Au4AgBa2As3 (#115) | DFT (PBEsol) | V/N: 22.5 Å^3/atom